Calculated properties

At the scalar-relativistic LDA level, a pair of neutral Ca and Tl atoms in vacuum (lowest state found, head-on (180° c.m. scattering), c.m. energies) (remark: not checked against measurements) shows a distance of closest approach at 300 eV of 0.881 Å, a distance of closest approach at 1000 eV of 0.641 Å and a distance of closest approach at 3000 eV of 0.4514 Å.

At the r²SCAN ΔSCF on r²SCAN+rVV10 geometries level, a surface N atom (bonded to 3 H and Al; donating an H bond to Cl, donating an H bond to N; 0.1 Å above the adsorbate-free surface's top heavy atom) beside reacted HCl (split into Cl (with no bond to the surface) and H (on N)) on AlN(10-10) fully covered with Al-NH2 and N-H groups (one NH2 per top Al, one H per top N) (at a coverage of 1.08/nm²) (remark: its lab check passed, but had no case like this; other products may be lower) shows a N 1s core-level binding energy (CLBE, from the surface's pre-adsorption vacuum level, aligned to one measured peak) of 404.02 eV, a N 1s relative binding energy (substrate line set to zero) of 3.16 eV, an initial-state term of ΔE_B(N 1s) relative to the substrate line of 1.81 eV and a core-hole screening contribution to the N 1s BE shift relative to the substrate signal of 1.35 eV.

At the r2SCAN meta-GGA level, an O atom (bonded to 1 In, 2 Ga and 1 Zn; 3.13 Å from the defect) at an O vacancy (charge +2; the missing O was bonded to 2 In and 2 Ga; nearest metals In at 2.2 Å, Ga at 2.2 Å, Ga at 2.3 Å, In at 2.4 Å and In at 3.0 Å) in amorphous 3:2:1 indium-gallium-zinc oxide (remark: such values missed their lab check; a learned potential made the glass; includes a lasting rearrangement of the glass) shows a ¹⁷O C_Q of 3.15 MHz and an electric-field-gradient (EFG) asymmetry η of 0.34.

According to r²SCAN+rVV10, a free-standing (111) film of 5 cation layers cut from monoclinic (P21/c) Hf0.5Zr0.5O2 (Hf and Zr in alternate planes, with 1 NH3 taken up on each face per 49 Å² cell) (remark: not checked against measurements) has an average M–NH3 bond length for surface NH3 coordinated to 1 cation of 2.32 Å, a mean Bader charge of surface μ_1-NH3 of 0.08 e, an average bond length of 2-fold coordinated surface O of 2.02 Å, an average q_Bader of surface O bound to 2 cations of -1.29 e, an average bond length of 3-fold coordinated surface O of 2.15 Å and an average q_Bader of surface O bound to 3 cations of -1.33 e.